InMgAgSe₃ (C222₁) by r2SCAN+rVV10 => D_calc 4.96 g cm⁻³, energy above the convex hull of competing phases 13 meV atom⁻¹, cohesive energy 3.43 eV/atom
ScNb3C4 (Cmmm) by r2SCAN, from the Fermi surface => mean intraband plasma frequency 5.13 eV